{"compound": "O at the Σ5 (310)[001] symmetric tilt grain boundary of Al (fcc)", "system": "areal solute density 0.99 atoms/nm²", "method": "r²SCAN", "remark": "this method missed its lab check", "impurity segregation energy at its preferred segregation site, relative to its preferred site in bulk aluminum (negative if bound) [eV]": -0.20}
{"compound": "low-cristobalite SiO2(101) (single-silanol coverage: 4.9 nm⁻²)", "system": "band of the skeletal bend at CH bonded to two C and Ru (2 modes per cell) at the reacting site after the step O-H* + RuCpEt(CO)2 → O-Ru(C5H5)(CO)2* + C2H6, supercell cross-section 1.6 nm²", "method": "rev-vdW-DF2", "remark": "such values missed their lab check in r2SCAN+rVV10; the product may have lower forms", "ω_harm (intensity-weighted mean) [cm-1]": 592}
{"compound": "reaction SiH3CH3* → CH3* + SiH3* on Ni-terminated δ-Ni2Si(100) (axes b < a < c) precovered with 7.6 CH3 per nm²", "system": "cell cross-section 1.05 nm^2", "method": "RPBE//rev-vdW-DF2", "remark": "the layer rearranges into a higher form than its reference, and a lower one may exist; the search may have missed a lower arrangement of the layer; only an estimate, as no saddle converged", "reverse activation barrier from the separately adsorbed products [eV]": 0.86, "apparent activation energy relative to the gas-phase reactant [eV]": 3.63}
{"compound": "the aqueous cleavage of the Si-O bond of Si(SiH3)3-OH (a cluster model of silicon) by acid hydrolysis with H3O⁺", "system": "3 further explicit waters, etchant at 1 mol/L, associative path", "method": "LC-ωPBE-D3(BJ)/SMD//B3LYP-D4", "remark": "this method missed its lab check; the change with temperature is unreliable; rough, as its top isn't a saddle; probably too high, as the hydronium must stay beside the bond", "log10 of the reaction rate per bond in 1/s from the Eyring equation at 80 °C with 1 M etchant": 0.3, "log10 of the reaction rate per bond in 1/s from the Eyring equation at 160 °C with 1 M etchant": 0.8}
{"compound": "Ru occupying a Si site at the coincidence-site-lattice Σ5 (310)[001] symmetric tilt boundary in fluorite NiSi2", "system": "A = 0.92 nm² per solute", "method": "GGA-PBEsol", "remark": "not checked against measurements; may depend strongly on the coverage; the fracture surfaces are metastable; the cut leaves faces that lie above the crystal's plain ones", "change in ideal work of separation per segregant atom, Rice-Wang thermodynamic model, segregant remaining at its as-fractured site (negative if embrittling) [eV]": 1.20}
{"compound": "W", "space_group": "Im-3m", "system": "ordered alloy with germanium at a site fraction x = 1/16 on the tungsten sublattice, neutral W15Ge supercell, space group Pm-3m, uniaxial tension along [100], transverse stresses relaxed", "method": "r²SCAN", "transverse strain ε_⊥ orthogonal to [010] and the load under an applied tensile strain of 1% [%]": -0.3, "transverse strain ε_⊥ orthogonal to [010] and the load under an applied tensile strain of 2.5% [%]": -0.7, "transverse strain ε_⊥ orthogonal to [010] and the load under an applied tensile strain of 5% [%]": -1.5, "transverse strain ε_⊥ orthogonal to [010] and the load under an applied tensile strain of 7.5% [%]": -2.2, "transverse strain ε_⊥ orthogonal to [010] and the load under an applied tensile strain of 10% [%]": -3.0, "transverse strain ε_⊥ orthogonal to [010] and the load under an applied tensile strain of 12.5% [%]": -3.9}
{"compound": "NbSi2", "space_group": "P6222", "system": "interstitial Li", "method": "r²SCAN", "remark": "not checked against measurements", "solution energy of Li relative to bulk Li [eV]": 2.38}
{"compound": "fifth transition state in the aqueous oxidation of the Si-Si bond of SiF3-SiF3 (a cluster model of silicon) by H2O2", "system": "3 further explicit waters, etchant at 1 mol/L, multistep oxidation; at this point: H transfer", "method": "ωB97M-V/SMD//B3LYP-D4", "Si-Si WBO (bond to leaving group)": 0.78, "IAO net charge q(Si) of the central atom [e]": 1.60, "partial charge on the leaving silicon from intrinsic atomic orbital analysis [e]": 1.51}
{"compound": "Mg substituted for one N atom 4.8 Å below the N-terminated ε-TaN(10-11) surface", "method": "r²SCAN+rVV10 on rescaled rev-vdW-DF2 geometries", "remark": "the same calculation in rev-vdW-DF2 missed its lab check on pure metals; metastable, as a structure with a displaced host atom lies over 1 eV lower", "substitutional formation energy of Mg on the N site relative to bulk Mg and NH3(g) − 3/2 H2 [eV]": 10.56}
{"compound": "clean molybdenum (110) surface", "system": "ordered monolayer of the alcohol C4H10O (R-OH → RO* + ½ H2, R = butyl), 4.77 molecules per square nanometre, with 1 in the computational cell", "method": "rev-vdW-DF2", "remark": "not checked against measurements", "monolayer formation energy per molecule from the uncoated substrate and the vapor (negative values favorable) [eV]": -1.88, "ΔE_rxn per unit area (vs uncoated surface + gas, negative if exothermic) [eV/nm²]": -8.9, "bare-surface work function Φ_0 [eV]": 4.85}
{"compound": "HfO2(001) (monoclinic, hydroxylated, bridging OH at 7.6 nm⁻²)", "system": "surface Hf atom (bonded to 6 O, and to F of the adsorbate; 1.0 Å below the adsorbate-free surface's top heavy atom) beside reacted HF (split into F (on Hf) and H (on O)), areal coverage of 0.95 per square nanometer", "method": "r²SCAN ΔSCF on r²SCAN+rVV10 geometries", "remark": "its lab check passed, but had no case like this; its calibration, in a metal, may not carry over; other products may be lower; less sure for a transition metal in a compound", "binding energy E_b of the hafnium 4f7/2 level with respect to the vacuum level of the surface without adsorbates (calibrated to one measured line) [eV]": 21.82}
{"compound": "Ga3AlP4", "space_group": "P-43m", "system": "H on P's site, an ordered alloy", "method": "r²SCAN with HSE06 band edges", "q_max (stable charge states) [e]": 2, "lowest stable defect charge state [e]": -2}
{"compound": "am-In2O3", "system": "O atom (bonded to 3 In; 3.00 Å from the defect) at an O vacancy (charge 0; the missing O was bonded to 3 In; nearest metals In at 1.8 Å, In at 2.0 Å, In at 2.6 Å, In at 3.5 Å and In at 3.8 Å)", "method": "HSE06 on r²SCAN geometries", "remark": "such values missed their lab check; a learned potential made the glass; the structure isn't a minimum in HSE06", "¹⁷O C_Q [MHz]": 5.83}
{"compound": "wurtzite GaN co-doped with Ca (16.7% of cation sites) and Zr (16.7% of cation sites)", "system": "(0001) film, -2% epitaxial strain, one Ga32Ca8Zr8N48 SQS supercell", "method": "r²SCAN+rVV10", "average Born effective charge of N perpendicular to the c axis [e]": -2.81, "mean Born effective charge of nitrogen parallel to the c axis [e]": -2.93}
{"compound": "gas-phase abstraction W((CH3)3CN)2(N(CH3)2)2 + H → W((CH3)3CN)2(CH3NCH2)(N(CH3)2) + H2", "method": "transition-state theory with Eckart tunneling on PW6B95-D3(BJ)//ωB97X-D3(BJ)", "remark": "not checked against measurements", "log10 rate constant (cm3 molecule-1 s-1, 100 °C, high-P limit)": -11.1, "log10 rate constant (cm3 molecule-1 s-1, 200 °C, high-P limit)": -11.0, "log10 rate constant (cm3 molecule-1 s-1, 300 °C, high-P limit)": -10.8, "log10 rate constant (cm3 molecule-1 s-1, 400 °C, high-P limit)": -10.7}
{"compound": "wurtzite GaN", "space_group": "P6_3mc", "system": "substitutional manganese impurity at the gallium site (Mn_Ga), charge +1, spin 3/2, about Cs symmetry, nucleus: Ga with 4 N at 1.93 to 2.00 Å, 3.16 Å from the atom with the most spin, mean of 2 alike", "method": "r²SCAN on HSE06 geometries", "e²qQ/h for ⁶⁹Ga [MHz]": 15.8, "net spin within the atom's Voronoi cell [electrons]": 0.005}
{"compound": "the reaction Me-amd* + HCOOH* → HMe-amd* + HCOO* on Co(0001)", "system": "HMe-amd: N,N'-dimethylacetamidine, Me-amd: N,N'-dimethylacetamidinate", "method": "optB88-vdW//rev-vdW-DF2", "remark": "not checked against measurements", "surface reaction energy ΔE, each adsorbate in its own cell [eV]": -0.44}
{"compound": "oxidation of SiH2(SiH3)-H at its Si-H bond by H2O2 with added NH3 in aqueous solution (cluster model of Si)", "system": "3 additional explicit solvent waters, etchant standard state 1 mol/L, etchant pieces together from the start, non-lowest alternative, single-step oxidation", "method": "LC-ωPBE-D3(BJ)/SMD//B3LYP-D4", "remark": "this method missed its lab check", "effective activation Gibbs energy at 25 °C (maximum rise above the lowest preceding minimum, reactants included) [kJ mol⁻¹]": 134.7}
{"compound": "pristine (111) facet of bixbyite-phase Y2O3", "system": "etch step *Y + *OH + HBr(g) → *Y-Br + H2O(g) (HBr turning OH into H2O; once the site has reacted with 1 HBr), supercell cross-section 1.94 nm²", "method": "HSE06-D3(BJ)//r²SCAN+rVV10", "slab LUMO energy vs. vacuum after reaction, with any gas-phase product removed [eV]": -2.39}
{"compound": "beryllium- and tungsten-doped TiO2 anatase (1 Be and 1 W in place of titanium in 16 formula units)", "system": "lowest-energy configuration found, zero stress", "method": "HSE06 on r²SCAN+rVV10 geometries", "remark": "the same calculation in r2SCAN+rVV10 missed its lab check; the rutile cell is partly reconstructed; the rutile cell can't hold a distortion that may lower it; these methods wrongly put other TiO2 phases below rutile", "total energy referenced to the rutile polymorph [meV per formula unit]": -49.7}
{"compound": "one Nb atom on free-standing monolayer 1T-SnS2 with one S vacancy in the upper face", "system": "at the transition state for passing through", "method": "r²SCAN+rVV10", "out-of-plane position relative to the sheet centre plane [angstrom]": 1.60, "Nb Bader charge [e]": 1.22, "Hirshfeld spin population of Nb, N↑ − N↓ [Bohr magnetons]": 0.92, "total spin moment of the cell [Bohr magnetons]": 1, "shortest niobium–sulfur distance [angstrom]": 2.37, "shortest niobium–tin distance [angstrom]": 2.65}
{"compound": "Al–O bond cleavage in the Al silicate cluster model [Al(OH)3-OSi(OH)3]⁻ by HF2⁻ in aqueous solution", "system": "with 3 extra explicit water molecules and 1 M etchant, route where the new group first attaches to the metal", "method": "ωB97M-V/C-PCM//B3LYP-D4", "remark": "this method missed its lab check; continuum solvation is poor at so high a charge; includes the metal's uptake of water; the metal may hold too few waters; forms with a further bridge, which can be much lower, were left out", "product-complex free energy at 25 °C, referenced to the free reactants [kJ mol⁻¹]": -11.8}
{"compound": "AlIr", "space_group": "Pm-3m", "system": "potassium diffusion by exchange with a vacancy, substituting for Ir, as a complex with a vacant Ir site", "method": "optB86b-vdW on r²SCAN geometries", "remark": "not checked against measurements", "solute–vacancy binding enthalpy at 0 K (positive when the pair is bound) [eV]": 0.09}
{"compound": "hydroxylated (001) surface of anatase TiO2 with 4.7 terminal OH groups per nm²", "system": "surface Ti atom (bonded to 4 O, and to O of the adsorbate; 1.5 Å below the adsorbate-free surface's top heavy atom) beside reacted acetone (turned into C3H7O2 (with OH from the slab, on Ti)), areal coverage of 0.78 per square nanometer", "method": "PBEsol ΔSCF on r²SCAN+rVV10 geometries", "remark": "the real surface's full reconstruction is left out; its calibration, in a metal, may not carry over; other products may be lower; less sure for a transition metal in a compound", "binding energy E_b of the titanium 2p3/2 level with respect to the vacuum level of the surface without adsorbates (calibrated to one measured line) [eV]": 462.71}
{"compound": "single C adatom on bare CoSi2(111), ending in a Si-Co-Si trilayer", "method": "rev-vdW-DF2", "remark": "not checked against measurements", "E_ad, free-atom reference (negative for exothermic adsorption) [eV]": -6.273}
{"compound": "splitting of surface-bound CH3CH(CH3)OH into surface-bound CH3CH(CH2)OH and one hydrogen adatom on iridium (111) precovered with methylcyclopentadienyl at an areal density of 1.9 nm⁻²", "system": "cell cross-section 1.61 nm^2", "method": "rev-vdW-DF2", "remark": "this method missed its lab check on clean surfaces' barriers; it binds differently on the clean surface; the clean surface's cell may differ in width", "transition-state energy relative to that on the clean surface, both referenced to the gas phase [eV]": 0.34}
{"compound": "first transition state in the aqueous cleavage of the Si-O bond of Si(OH)3-OH by water (helped by F⁻)", "system": "3 further explicit waters, etchant at 1 mol/L, associative path; at this point: Si-O forms and 2 H transfers", "method": "ωB97M-V/SMD//B3LYP-D4", "Si–O(leaving group) Wiberg bond index": 0.68, "IAO net charge q(Si) of the central atom [e]": 1.87, "partial charge on the leaving oxygen from intrinsic atomic orbital analysis [e]": -0.93, "bond order (Wiberg) of the nascent Si–O bond": 0.44}
{"compound": "hydrogenated amorphous silicon carbide (SiC:H) with 42% H (modelled as Si40C44H60)", "system": "reaction Si-C + H2S → Si-SH + H-C of one molecule with one Si-C bond, at one 1.86 Å bond picked as typical, with the attacked Si bonded to 1 H and 3 C, and the leaving C to 4 Si at angles of 95°, 104° and 109° to the bond", "method": "transition-state theory on r²SCAN+rVV10", "remark": "not checked against measurements; the glass is a bond-switching model; no tunnelling or back reaction", "log10 of the pre-exponential factor in s⁻¹ at 900 °C, including the zero-point contribution": 13.4}
{"compound": "wurtzite CdSe (P63mc) with Br on 6.25% of the Se sites (1.1×10²¹ cm⁻³)", "system": "periodic array of neutral dopants, at the undoped r2SCAN+rVV10 lattice, no spin-orbit coupling", "method": "r²SCAN", "remark": "the same calculation in HSE06 missed its lab check", "increase in the optical gap ΔE_g,opt (undoped host, rigid bands, equal electron density) [eV]": 1.556, "optical effective mass m*_opt from rigidly filling the undoped host's conduction band with as many electrons [mₑ]": 0.470, "unscreened plasma energy of the undoped host in the rigid-band approximation at the same electron concentration [eV]": 1.80}
{"compound": "ordered In0.5Al0.5P", "space_group": "P-4m2", "system": "substitutional rhenium impurity at the indium site (Re_In)", "method": "r²SCAN with HSE06 band edges", "remark": "spin-orbit coupling matters here, and is left out; less sure for a partly filled d or f shell", "(1+/0) donor level above the valence band [eV]": 0.84, "(1+/0) donor level below the conduction band [eV]": 1.43, "(0/1−) acceptor level above the valence band [eV]": 1.93, "(0/1−) acceptor level below the conduction band [eV]": 0.33}
{"compound": "amorphous oxide of Ga and Zn in the atomic ratio 5:1", "system": "Ga atom (neighbours O at 1.83, 1.94, 1.94, 1.95 and 2.07 Å; nearest metal Ga at 3.16 Å; 5.96 Å from the defect) at an O vacancy holding one H (charge 0; as H on metal; the missing O was bonded to 3 Ga; nearest metals Ga at 1.5 Å, Ga at 2.9 Å, Ga at 3.1 Å, Ga at 3.2 Å and Ga at 3.3 Å)", "method": "HSE06 on r²SCAN geometries", "remark": "a learned potential made the glass; this form is never the stable one in HSE06", "local s spin magnetization inside the PAW sphere [electrons]": 0.003, "p-projected spin density integrated over the atomic PAW sphere [electrons]": 0.004, "d spin density integrated over the atom's PAW sphere [electrons]": 0.002}
{"compound": "oxygen vacancy in amorphous SnO2", "system": "Fermi energy at E_C, chemical potential set by ½O2", "method": "HSE", "remark": "a learned potential made the glass; not checked against measurements; some of its traps are shallow in r2SCAN, and may ionise in a larger cell; at some sites another trap is over 1 eV lower", "site-to-site variation (standard deviation) of ΔH_f for the defect with charge 0 [eV]": 0.98}